Computed values

Task: estimate the DFT-r2SCAN result for FeHf2Ir3 (Cmmm).
Answer: density of states within about 0.2 eV of the Fermi level 0.509 states/eV per atom, spin polarisation near the Fermi level -31.97 % and largest spin moment on one atom 2.683 μB

Task: estimate the DFT-HSE06 result for Li2MgI4 (Imma).
Answer: theoretical band gap 3.28 eV

Q: What does MS0 give for BrCa4ClH6 (C2/m) (+3% strain along [010], no Poisson relaxation)?
A: The hole mass (harmonic mean over directions) is 0.318 m_e.

Task: estimate the r2SCAN+rVV10 result for HfSe6SnZr (P312).
Answer: elastic constant C33 31.82 GPa, elastic constant C44 8.33 GPa and Poisson's ratio (Hill average) 0.253

Task: estimate the DFT-PBEsol result for Nb3Ni2 (P6_3/mmc) (+1.12% shear deformation between [11-20] and [0001]).
Answer: density of states within about 0.2 eV of the Fermi level 1.258 states/eV per atom, energy relative to the unstrained cell 0.466 meV/atom and shear stress 0.818 GPa

Task: estimate the WC result for AuPd (Pm-3m).
Answer: volume 15.9 Å³ per atom

Task: estimate the DFT-PBEsol result for scheelite-type barium tungstate (I4_1/a) ((100) in-plane biaxial strain of -1%).
Answer: theoretical smallest direct gap 4.669 eV

Task: estimate the r2SCAN+rVV10 result for diiron boride (I4/mcm) ((001) in-plane biaxial strain of +2.4%) (remark: doubtful).
Answer: energy relative to the unstrained cell 11.56 meV/atom and mean in-plane stress, positive in tension 8.270 GPa

Q: What does DFT-PBEsol give for Co7Fe (Fm-3m) ((001) in-plane biaxial strain of +2%)?
A: The volume is 10.6 Å³ per atom.

Task: estimate the DFT-r2SCAN result for Nb7Mo (P4/mmm).
Answer: lattice constant a 3.274 Å, lattice constant c 13.17 Å, density 8.776 g/cm³, mean distance to the nearest neighbour 2.824 Å, shortest distance from Nb to its first shell of neighbours 2.798 Å and longest distance from Nb to its first shell of neighbours 3.346 Å

Q: What does LDA (VWN) give for As (Pm-3m)?
A: The density of states within about 0.2 eV of the Fermi level is 0.411 states/eV per atom and the mean Fermi velocity is 16.60 10⁵ m/s.

Task: estimate the DFT-r2SCAN result for HfMoN6Zr4 (Pm).
Answer: lattice constant a 5.554 Å, lattice constant b 3.216 Å, lattice constant c 7.830 Å, density 8.588 g/cm³, mean distance to the nearest neighbour 2.234 Å and β of the conventional cell 90.04 °

Task: estimate the rev-vdW-DF2 result for GeSe8Sn3 (P-3m1).
Answer: energy of formation -0.28 eV per atom

Task: estimate the PET-OMAD-S (machine-learned potential) result for BaCu2Ga (R-3m).
Answer: energy of formation -0.20 eV per atom

Task: estimate the TPSSh result for CuGaMnS3 (P1) (parallel spins).
Answer: theoretical band gap 1.33 eV

Q: What does DFT-HSE06 give for Mn3PbGe2 (P6/mmm)?
A: The theoretical band gap is 0.00 eV.

Task: estimate the DFT-HSE06 result for nickel(II) titanate (R32) (ordered R32 structure with 88% unlike-atom pairs) (remark: not the ground state).
Answer: theoretical band gap 2.99 eV

Q: What does optB86b-vdW give for yttrium dodecaboride (Fm-3m)?
A: The density of states within about 0.4 eV of the Fermi level is 0.077 states/eV per atom.

Q: What does PBEsol+D3 give for cubic lanthanum indate?
A: The onset of strong absorption (10 per μm) is 3.409 eV, the reflectance at 589 nm is 18.69 %, the refractive index at 589 nm is 2.523, the extinction coefficient at 589 nm is 0.008, the refractive index at 193 nm is 2.150 and the extinction coefficient at 193 nm is 1.376.

Task: estimate the SCAN result for Cu2CdGeS3Se (Cm).
Answer: theoretical smallest direct gap 0.531 eV

Task: estimate the DFT-PBEsol result for BiSc3Se2 (Immm).
Answer: energy of formation -1.32 eV per atom

Task: estimate the MACE-MPA-0 (machine-learned potential) result for Mn5Au (Cmmm).
Answer: bulk modulus 75 GPa

Task: estimate the SevenNet-l3i5 (machine-learned potential) result for BaCoZn3 (Pm-3m) (remark: without LO-TO splitting).
Answer: top optical phonon 306 cm⁻¹

Task: estimate the SevenNet-0 (machine-learned potential) result for Fe3Pd3Co2 (Pmmm) (remark: doubtful: it relaxed to a cell whose proportions differ from the given one's by over 8%).
Answer: volume 13.0 Å³ per atom